DFT results

Task: estimate the transition-state theory on r²SCAN-D4//PBE0-D3(BJ) result for the gas-phase reaction Ti(nBu)Cl3 → TiHCl3 + C4H8 (C4H8: 1-butene) (remark: not checked against measurements; the saddle lies below the separated products).
Answer: log10 of the high-pressure rate constant in s⁻¹ (200 °C) -1.7, log10 of the high-pressure rate constant in s⁻¹ (300 °C) 0.9 and log10 of the high-pressure rate constant in s⁻¹ (400 °C) 2.7

Q: What does ωB97M-V//ωB97X-D3(BJ) give for the gas-phase dissociation GaH(OiPr)⁺ → Ga(OiPr)⁺ + H (remark: not checked against measurements)?
A: The dissociation energy at 0 K is 3.06 eV.

Q: What does PBEsol on HSE06 geometries give for Hf on Si's site in beta-Si3N4 in P63/m (charge -1, spin 1/2, about Cs symmetry, nucleus: Si with 4 N at 1.67 to 1.77 Å, 2.95 Å from the atom with the most spin)?
A: The net spin on the atom (in its Voronoi cell) is 0.014 electrons.

Task: estimate the r²SCAN result for Nb-substituted R3m InGaZnO4 (Zn-site fraction 6.25%, dopant density 7.7×10²⁰ cm⁻³) (crystalline, separate Ga and Zn layers, periodic dopants (q = 0), undoped r2SCAN cell, w/o SOC) (remark: not checked against measurements; one dopant per cell can't show mixed charge states; dopant states pin the Fermi level, so the carrier count is an estimate).
Answer: number of free electrons per dopant 1.52

Q: What does PBE0-D3(BJ)//ωB97X-D3(BJ) give for the gas-phase dissociative ionization e⁻ + SnMe3F → SnMe2F + CH3⁺ + 2 e⁻ (remark: not checked against measurements)?
A: The thermochemical threshold energy at 0 K is 12.86 eV.

Task: estimate the r²SCAN ΔSCF result for a hydroxyl's O at interstitial H (charge -1; with two electrons trapped on metals) in amorphous oxide of Ga and Zn in the atomic ratio 1:2 (remark: a learned potential made the glass; without the cell's charged background, about 0.2 eV higher per unit of positive charge; some sites may ionize in a larger cell; some sites include a lasting rearrangement of the glass; most sites are probably less stable than at charge +1).
Answer: core-level O 1s binding-energy shift (relative to its element's mean in the defect-free film, mean over 8 sites) 0.80 eV, core-level O 1s binding-energy shift (relative to its element's mean in the defect-free film, lowest of 8 sites) 0.02 eV and core-level O 1s binding-energy shift (relative to its element's mean in the defect-free film, highest of 8 sites) 1.58 eV

Task: estimate the transition-state theory on rev-vdW-DF2//r²SCAN+rVV10 (no better than guessing on published processes) result for the initial uptake of MoCl5 after the inhibitor 1-hexyne (100 Pa; a full layer wherever it stays) on bare W(110) against amorphous Si3N4 having 4.3 NH2 and 4.3 NH sites per nm² (p_precursor = 10 Pa) (remark: this method missed its lab check on sticking probabilities; first steps on ideal surfaces, not a film's selectivity; one patch of a glass that a learned potential made; the limits are for a further step that takes 1 s or no time; the slab has a lower form; this approach missed its lab check on selectivity; uptake on Si3N4 may be too high; uptake on W(110) is rough).
Answer: lower limit of log10 of the uptake rate on W(110) over that on Si3N4 (250 °C) -21.1, lower limit of log10 of the uptake rate on W(110) over that on Si3N4 (400 °C) -19.9, lower limit of log10 of the uptake rate on W(110) over that on Si3N4 (550 °C) -19.5, upper limit of log10 of the uptake rate on W(110) over that on Si3N4 (250 °C) -14.7, upper limit of log10 of the uptake rate on W(110) over that on Si3N4 (400 °C) -12.1 and upper limit of log10 of the uptake rate on W(110) over that on Si3N4 (550 °C) -10.0

Q: What does BEEF-vdW on rescaled rev-vdW-DF2 geometries give for the Ag_Ru defect 2.1 Å below the Ru(0001) surface (remark: the same calculation in rev-vdW-DF2 missed its lab check on pure metals)?
A: The substitution energy (Ag taken from solid Ag, Ru returned to solid Ru) is 2.01 eV and the segregation energy (from the like site 4.2 Å deep, negative if this site is favored) is 0.24 eV.